Simulation summary

r2SCAN+rVV10 predicts that LaV2Ru2Be [Cmcm] has a V/N of 15.8 Å³ per atom.